ordered GaTe0.25Se0.75 in Cm, No. 8
functional: r2SCAN meta-GGA
shear modulus μ: 13 GPa
E-modulus: 33 GPa

Sc3GeS2 in Immm, No. 71
functional: r2SCAN meta-GGA
shear modulus μ: 66 GPa
E-modulus: 160 GPa

Na32Mn7O28(CO4) in P1, No. 1
functional: r²SCAN+U
shear modulus μ: 28 GPa
E-modulus: 72 GPa

Pr2PtZn in Fm-3m, No. 225
functional: r2SCAN meta-GGA
shear modulus μ: 24 GPa
E-modulus: 65 GPa

Sb3AsTe6 in R3m, No. 160
functional: r2SCAN meta-GGA
shear modulus μ: 15 GPa
E-modulus: 36 GPa

Sr8P5F in P1
functional: r²SCAN+rVV10
shear modulus μ: 21 GPa
E-modulus: 53 GPa

Sc2Ti3Si4 in Pnma, No. 62
functional: r2SCAN meta-GGA
shear modulus μ: 85 GPa
E-modulus: 208 GPa

α-PdBi2
functional: r2SCAN meta-GGA
shear modulus μ: 20 GPa
E-modulus: 54 GPa

Sr2PtZn in R3m, No. 160
functional: r²SCAN+rVV10
shear modulus μ: 11 GPa
E-modulus: 29 GPa

LiNi3Ga4 in R-3m
functional: r2SCAN meta-GGA
shear modulus μ: 47 GPa
E-modulus: 128 GPa

Sc4HfN4 in I4/m, No. 87
functional: r²SCAN+rVV10
shear modulus μ: 130 GPa
E-modulus: 315 GPa

TaNbMo in Fmm2, No. 42
functional: r2SCAN meta-GGA
shear modulus μ: 63 GPa
E-modulus: 172 GPa

PdGa in P213
functional: DFT-LDA
shear modulus μ: 63 GPa
E-modulus: 168 GPa

ZrPtGa in P-62c
functional: r2SCAN meta-GGA
shear modulus μ: 82 GPa
E-modulus: 211 GPa

ordered ZrSb0.5As0.5 in R3m, No. 160
functional: r2SCAN meta-GGA
shear modulus μ: 63 GPa
E-modulus: 159 GPa

ordered W0.875Mo0.125 in R-3m, No. 166
functional: DFT (PBEsol)
shear modulus μ: 150 GPa
E-modulus: 390 GPa

MgSc7Cr8Te8O48 in P-1, No. 2
functional: r²SCAN+U
shear modulus μ: 91 GPa
E-modulus: 231 GPa

PbHfO4 in I41/a, No. 88
functional: r²SCAN+rVV10
shear modulus μ: 53 GPa
E-modulus: 144 GPa

SrMn3Al9 in C2/m
functional: r2SCAN meta-GGA
shear modulus μ: 62 GPa
E-modulus: 147 GPa

Nb3S4 in P63/m
functional: r2SCAN meta-GGA
shear modulus μ: 52 GPa
E-modulus: 133 GPa

ScNbNi6 in P63/mmc, No. 194
functional: r2SCAN meta-GGA
shear modulus μ: 96 GPa
E-modulus: 248 GPa

Sc3Cu4Ge4 in Immm
functional: r²SCAN+rVV10
shear modulus μ: 74 GPa
E-modulus: 185 GPa

Ag3SnTe3 in R-3, No. 148
functional: r2SCAN meta-GGA
shear modulus μ: 16 GPa
E-modulus: 41 GPa

Mn5ZnGa4 in P4/mmm, No. 123
functional: r2SCAN meta-GGA
shear modulus μ: 58 GPa
E-modulus: 144 GPa

Sr3Sn4Sb in I4/mcm
functional: r²SCAN+rVV10
shear modulus μ: 16 GPa
E-modulus: 42 GPa

CdI2-type ZrTe2
functional: r²SCAN+rVV10
shear modulus μ: 20 GPa
E-modulus: 49 GPa

Li13Ni9O22 in P-1, No. 2
functional: r2SCAN meta-GGA
shear modulus μ: 76 GPa
E-modulus: 191 GPa

Y2SnTe in I41/amd, No. 141
functional: r²SCAN+rVV10
shear modulus μ: 37 GPa
E-modulus: 92 GPa

Ba4InI3 in Pm-3m, No. 221
functional: r²SCAN+rVV10
shear modulus μ: 13 GPa
E-modulus: 32 GPa

Ag2MgSiSe4 in Pc, No. 7
functional: r2SCAN meta-GGA
shear modulus μ: 15 GPa
E-modulus: 40 GPa

Ba2CrMoO6 in I4/mmm, No. 139
functional: r²SCAN+U
shear modulus μ: 102 GPa
E-modulus: 255 GPa

La5Ir2O12 in C2/m
functional: r2SCAN meta-GGA
shear modulus μ: 54 GPa
E-modulus: 145 GPa